At the r²SCAN level, Sr2Ti3O8 in Pmmn shows a formation enthalpy of -3.4 eV atom⁻¹.

At the rev-vdW-DF2 level, wurtsalt ZnZrN2 shows a formation enthalpy of -1.1 eV atom⁻¹.

According to r²SCAN, CaZn2(PO4)2 in P-1 has a formation enthalpy of -2.5 eV atom⁻¹.

At the r²SCAN+rVV10 level, β-Zr2N2S shows a formation enthalpy of -2.0 eV atom⁻¹.

At the r²SCAN level, MgPd3Sn in Cmcm shows a formation enthalpy of -0.6 eV atom⁻¹.

According to r²SCAN, Ni2ZrAl in Fm-3m has a formation enthalpy of -0.6 eV atom⁻¹.

According to r²SCAN, GdI2Br in C2/m has a formation enthalpy of -1.8 eV atom⁻¹.

According to r²SCAN, Cr3Pt5 in Cmmm has a formation enthalpy of -0.4 eV atom⁻¹.

According to r²SCAN, Ca2LaCuF8 in I4/mmm has a formation enthalpy of -3.7 eV atom⁻¹.

According to r²SCAN+rVV10, AgI2 in C2/m has a formation enthalpy of -0.2 eV atom⁻¹.

According to r²SCAN, SrCeSi4 in I-4m2 has a formation enthalpy of -0.5 eV atom⁻¹.

According to r²SCAN, SrAg2Si2 in I4/mmm has a formation enthalpy of -0.3 eV atom⁻¹.

At the r²SCAN level, Pb2O(SeO4) in C2/m shows a formation enthalpy of -1.1 eV atom⁻¹.

At the r²SCAN level, CsTh2(PO4)3 in C2/c shows a formation enthalpy of -3.1 eV atom⁻¹.

According to HSE06, CuZn2AlS4 in I-42m has a formation enthalpy of -1.0 eV atom⁻¹.

At the r²SCAN+rVV10 level, BiRuTe in P2_1/c shows a formation enthalpy of -0.2 eV atom⁻¹.

According to HSE06, elpasolite Rb2NaGaF6 has a formation enthalpy of -2.9 eV atom⁻¹.

At the r²SCANh level, ZnBeO2 in I-42d shows a formation enthalpy of -2.3 eV atom⁻¹.

According to r²SCAN, Ti3CuAl2N in Fd-3m has a formation enthalpy of -0.9 eV atom⁻¹.

At the rev-vdW-DF2 level, PNF2 in Cmc2_1 shows a formation enthalpy of -1.8 eV atom⁻¹.

According to r²SCAN, rocksalt TaC has a formation enthalpy of -0.7 eV atom⁻¹. Experimentally, it has a formation enthalpy of -143.6 kJ/mol (298 K).

At the r²SCAN+U level, CuHgMn2O6 in P-1 shows a formation enthalpy of -1.3 eV atom⁻¹.

At the r²SCAN level, Rb3Se5 in P1 shows a formation enthalpy of -0.9 eV atom⁻¹.

At the HSE06 level, PbB4O7 in Pmn2_1 shows a formation enthalpy of -2.3 eV atom⁻¹. When PbB4O7 (Pmn21) is measured, the formation enthalpy is -683 kcal/mol (polycrystal, 298 K, solution calorimetry).

According to r²SCAN+U, Ni3O(OH)4 in Pnma has a formation enthalpy of -1.1 eV atom⁻¹.

At the r²SCAN level, CaZn2Sb2 in P-3m1 shows a formation enthalpy of -0.6 eV atom⁻¹.

At the HSE06 level, B2 SmTe shows a formation enthalpy of -1.5 eV atom⁻¹.

According to r²SCAN, Pr2PdO4 in I4/mmm has a formation enthalpy of -2.7 eV atom⁻¹.

At the HSEsol level, sulvanite Cu3NbS4 shows a formation enthalpy of -0.7 eV atom⁻¹.

At the r²SCAN level, SrPd5Ge2 in Immm shows a formation enthalpy of -0.6 eV atom⁻¹.

At the r²SCAN level, Mg5Ag4Bi in P4/mmm shows a formation enthalpy of -0.2 eV atom⁻¹.

At the r²SCAN level, Y2Al3 in Fdd2 shows a formation enthalpy of -0.5 eV atom⁻¹.